Computed values

Rh3PtSn [P-1] / r2SCAN meta-GGA / mean Bader charge (Rh): -0.16 e / mean Bader charge (Pt): -0.43 e / mean Bader charge (Sn): 0.91 e
HfZr2TiN [P4/mmm, no. 123] / r2SCAN meta-GGA / interband ε2 (0.5 eV): 60 / interband ε2 (0.75 eV): 36 / interband ε2 (1 eV): 25 / interband ε2 (1.25 eV): 22 / interband ε2 (1.5 eV): 22 / interband ε2 (2 eV): 20
Ca4YO(BO3)3 (yttrium calcium oxyborate) [Cm, no. 8] / r2SCAN + spin-orbit coupling / valence spin splitting: 0.00 meV / conduction spin splitting: 0.00 meV
Ca2GaBiAs [P21/m, no. 11] / r2SCAN+rVV10 / states at the Fermi level per eV per atom of its element (As 4p): 0.24
In2Sn3Bi2 [Pnnm, no. 58] / r2SCAN+rVV10 (remark: elastically unstable) / elastic constant (C44): -7.8 GPa / elastic constant (C55): 3.1 GPa / elastic constant (C66): 3.7 GPa
NH4CuPO4·H2O [P21/c, no. 14] / r2SCAN+rVV10 / net moment: 0.04 μB/atom
LaMg2GaGe [I4mm, no. 107] / r2SCAN meta-GGA / colour CIELAB (L*): 77 / colour CIELAB (a*): 2 / colour CIELAB (b*): 0.00 / colour CIELAB (C*): 2
RaOs2F12 [P-1] / r2SCAN+rVV10 / nearest neighbours (Os–F): 1.84 Å / nearest neighbours (Ra–F): 2.82 Å